First-principles data

## OH-terminated amorphous Al2O3 (7.2 OH nm⁻²), Cl atom (no bond to the surface; accepting 3 H bonds from O) of reacted SiMe3Cl (split into C3H9Si (on O) and Cl (with no bond to the surface)), coverage = 0.90/nm2
r²SCAN ΔSCF on r²SCAN+rVV10 geometries results
remark: not checked against measurements; one small patch, and a learned potential made the glass; the surface is metastable, as it has a lower form; other products may be lower
core-level Cl 2p3/2 binding-energy shift (relative to Cl bonded to Si in gaseous SiMe3Cl): -2.15 eV
initial-state part of the Cl 2p3/2 shift (relative to Cl bonded to Si in gaseous SiMe3Cl): -0.98 eV
final-state (screening) part of the Cl 2p3/2 shift (relative to Cl bonded to Si in gaseous SiMe3Cl): -1.17 eV

## clean Si(100)-p(2×2) with buckled dimers, Cl atom (bonded to Si; Cl-Si 2.08 Å; one of 4 alike) of intact adsorbed Si2Cl6, coverage = 0.85/nm2
PBEsol ΔSCF on r²SCAN+rVV10 geometries results
remark: not checked against measurements; at best metastable, as a reacted form is lower
core-level Cl 2p3/2 binding-energy shift (relative to Cl bonded to Si in gaseous Si2Cl6): -2.20 eV

## amorphous SiO2 with 4.1 OH per nm², Cl atom (in AlCl; bonded to Al) of the adsorbed product of the step O-H* + O-AlMeCl* → (O)2AlCl* + CH4 (earlier: AlMe2Cl monomer binds at O-H and loses Me as CH4), coverage 0.69 per nm²
r²SCAN ΔSCF on r²SCAN+rVV10 geometries results
remark: not checked against measurements; one small patch, and a learned potential made the glass; the surface is metastable, as it has a lower form; the product may have lower forms
core-level Cl 2p3/2 binding-energy shift (relative to Cl bonded to Al in gaseous AlMe2Cl): -0.43 eV
initial-state part of the Cl 2p3/2 shift (relative to Cl bonded to Al in gaseous AlMe2Cl): 0.11 eV
final-state (screening) part of the Cl 2p3/2 shift (relative to Cl bonded to Al in gaseous AlMe2Cl): -0.54 eV

## bare Ru(0001), Cl atom (in Cl3MoO; bonded to Mo, and to Ru of the surface) of the adsorbed product of the step MoOCl4 → MoOCl3* + Cl*, coverage 0.99 per nm²
r²SCAN ΔSCF on r²SCAN+rVV10 geometries results
remark: not checked against measurements; the product may have lower forms
core-level Cl 2p3/2 binding-energy shift (relative to Cl bonded to Mo in gaseous MoOCl4, after adding the adsorbate-free surface's work function): -1.81 eV
initial-state part of the Cl 2p3/2 shift (relative to Cl bonded to Mo in gaseous MoOCl4, after adding the adsorbate-free surface's work function): 0.52 eV
final-state (screening) part of the Cl 2p3/2 shift (relative to Cl bonded to Mo in gaseous MoOCl4, after adding the adsorbate-free surface's work function): -2.33 eV

## clean (110) surface of RuAl, Cl atom (bonded to Si) of intact adsorbed SiMeCl3, coverage = 1.00/nm2
r²SCAN ΔSCF on r²SCAN+rVV10 geometries results
remark: not checked against measurements; at best metastable, as a reacted form is lower; the hole is probably overscreened in this small cell; a charge-transfer final state, so the main line may lie higher
core-level Cl 2p3/2 binding-energy shift (relative to Cl bonded to Si in gaseous SiMeCl3, after adding the adsorbate-free surface's work function): -0.73 eV
final-state (screening) part of the Cl 2p3/2 shift (relative to Cl bonded to Si in gaseous SiMeCl3, after adding the adsorbate-free surface's work function): -1.70 eV

## clean β-Si3N4(0001) slab, Cl atom (bonded to Zr, and to Si of the surface; one of 3 alike) of intact adsorbed ZrCl4, coverage = 0.67/nm2
r²SCAN ΔSCF on r²SCAN+rVV10 geometries results
remark: not checked against measurements; the surface is metastable, as it has a lower form
core-level Cl 2p3/2 binding-energy shift (relative to Cl bonded to Zr in gaseous ZrCl4): -0.64 eV
initial-state part of the Cl 2p3/2 shift (relative to Cl bonded to Zr in gaseous ZrCl4): 0.46 eV
final-state (screening) part of the Cl 2p3/2 shift (relative to Cl bonded to Zr in gaseous ZrCl4): -1.10 eV

## OH-terminated amorphous InGaZnO4 (6.9 OH nm⁻²), Cl atom (in AlClHO; bonded to Al) of the adsorbed product of the step O-AlMeCl* + H2O → O-AlCl(OH)* + CH4 (earlier: AlMe2Cl monomer binds at O-H and loses Me as CH4), coverage = 0.86/nm2
PBEsol ΔSCF on r²SCAN+rVV10 geometries results
remark: not checked against measurements; one small patch, and a learned potential made the glass; the surface is metastable, as it has a lower form; the product may have lower forms
core-level Cl 2p3/2 binding-energy shift (relative to Cl bonded to Al in gaseous AlMe2Cl): -1.23 eV

## clean CoSi2(111) surface with Si–Co–Si trilayer termination, Cl atom (bonded to Si of the surface) of reacted ClF3 (split into Cl (on Si) and 3 × F (on Si)), coverage = 0.91/nm2
RPBE ΔSCF on r²SCAN+rVV10 geometries results
remark: not checked against measurements; other products may be lower
core-level Cl 2p3/2 binding-energy shift (relative to Cl bonded to 3 F in gaseous ClF3, after adding the adsorbate-free surface's work function): -8.79 eV

## Ir(111) surface with a 1/4 ML (2×2) oxygen overlayer in fcc hollow sites, Cl atom (in Cl2Si; bonded to Si) of reacted SiHCl3 (split into Cl2Si (on Ir and O), H (on O) and Cl (on Ir)), coverage = 0.98/nm2
PBEsol ΔSCF on r²SCAN+rVV10 geometries results
remark: not checked against measurements; other products may be lower
core-level Cl 2p3/2 binding-energy shift (relative to Cl bonded to Si in gaseous SiHCl3, after adding the adsorbate-free surface's work function): -1.91 eV

## bare Cu(111), Cl atom (bonded to 3 Cu of the surface) of reacted SiCl2 (split into ClSi (on Cu) and Cl (on Cu)), coverage 1.14 per nm²
RPBE ΔSCF on r²SCAN+rVV10 geometries results
remark: not checked against measurements; other products may be lower
core-level Cl 2p3/2 binding-energy shift (relative to Cl bonded to Si in gaseous SiCl2, after adding the adsorbate-free surface's work function): -3.05 eV

## pristine (010) facet of Pnma NiSi (smallest lattice constant b), Cl atom (in Cl4W; bonded to W, and to Ni of the surface; one of 2 alike) of reacted WCl6 (split into Cl4W (on Ni and Si) and 2 × Cl (on Si)), coverage = 0.89/nm2
r²SCAN ΔSCF on r²SCAN+rVV10 geometries results
remark: not checked against measurements; the thin slab distorts; the surface is metastable, as it has a lower form; other products may be lower
core-level Cl 2p3/2 binding-energy shift (relative to Cl bonded to W in gaseous WCl6, after adding the adsorbate-free surface's work function): -2.58 eV
initial-state part of the Cl 2p3/2 shift (relative to Cl bonded to W in gaseous WCl6, after adding the adsorbate-free surface's work function): -0.53 eV
final-state (screening) part of the Cl 2p3/2 shift (relative to Cl bonded to W in gaseous WCl6, after adding the adsorbate-free surface's work function): -2.05 eV

## clean (10-10) surface of GaN, Cl atom (bonded to Ga of the surface) of the adsorbed product of the step MoO2Cl2 → MoO2Cl* + Cl*, coverage = 1.01/nm2
PBEsol ΔSCF on r²SCAN+rVV10 geometries results
remark: not checked against measurements; the product may have lower forms
core-level Cl 2p3/2 binding-energy shift (relative to Cl bonded to Mo in gaseous MoO2Cl2): -3.42 eV

## bare Rh(111), Cl atom (bonded to Ti, and to Rh of the surface; one of 2 alike) of intact adsorbed TiCl4, coverage 1.01 per nm²
r²SCAN ΔSCF on r²SCAN+rVV10 geometries results
remark: not checked against measurements
core-level Cl 2p3/2 binding-energy shift (relative to Cl bonded to Ti in gaseous TiCl4, after adding the adsorbate-free surface's work function): -2.51 eV
initial-state part of the Cl 2p3/2 shift (relative to Cl bonded to Ti in gaseous TiCl4, after adding the adsorbate-free surface's work function): -0.09 eV
final-state (screening) part of the Cl 2p3/2 shift (relative to Cl bonded to Ti in gaseous TiCl4, after adding the adsorbate-free surface's work function): -2.42 eV

## AlN(10-10) with one NH2 on each surface Al atom and one H on each surface N atom, Cl atom (no bond to the surface; accepting 5 H bonds from N) of reacted HCl (split into Cl (with no bond to the surface) and H (on N)), coverage = 1.08/nm2
r²SCAN ΔSCF on r²SCAN+rVV10 geometries results
remark: not checked against measurements; other products may be lower
core-level Cl 2p3/2 binding-energy shift (relative to Cl bonded to H in gaseous HCl): -6.09 eV
initial-state part of the Cl 2p3/2 shift (relative to Cl bonded to H in gaseous HCl): -3.56 eV
final-state (screening) part of the Cl 2p3/2 shift (relative to Cl bonded to H in gaseous HCl): -2.53 eV

## hydroxylated monoclinic HfO2(-111) surface (2.3 terminal OH/nm², 2.3 bridging OH/nm²), Cl atom (bonded to Hf, and to Hf of the surface; accepting an H bond from O; one of 2 alike) of intact adsorbed HfCl4, coverage = 0.76/nm2
r²SCAN ΔSCF on r²SCAN+rVV10 geometries results
remark: not checked against measurements; partly dissociated, with a bond stretched by over 18%; at best metastable, as a reacted form is lower; a bond of the surface opens
core-level Cl 2p3/2 binding-energy shift (relative to Cl bonded to Hf in gaseous HfCl4): -2.39 eV
initial-state part of the Cl 2p3/2 shift (relative to Cl bonded to Hf in gaseous HfCl4): -1.05 eV
final-state (screening) part of the Cl 2p3/2 shift (relative to Cl bonded to Hf in gaseous HfCl4): -1.34 eV

## bare (110) surface of rutile TiO2, Cl atom (bonded to Ti of the surface) of the adsorbed product of the step MoO2Cl2 → MoO2Cl* + Cl*, coverage = 0.87/nm2
r²SCAN ΔSCF on r²SCAN+rVV10 geometries results
remark: not checked against measurements; the product may have lower forms
core-level Cl 2p3/2 binding-energy shift (relative to Cl bonded to Mo in gaseous MoO2Cl2): -2.60 eV
initial-state part of the Cl 2p3/2 shift (relative to Cl bonded to Mo in gaseous MoO2Cl2): -0.91 eV
final-state (screening) part of the Cl 2p3/2 shift (relative to Cl bonded to Mo in gaseous MoO2Cl2): -1.69 eV